DFT results

DFT-PBEsol run on L12 SnPt₃ [Pm-3m, No. 221], at 7.5 GPa finished: theoretical band-gap energy = 0.00 eV
DFT-PBE run on CuSnZn2O4 [C2/m], +0.75% biaxial strain in the (001) plane finished: longest Sn bond length in the first coordination shell = 2.141 angstrom, out-of-plane strain normal to (001) = -0.549 %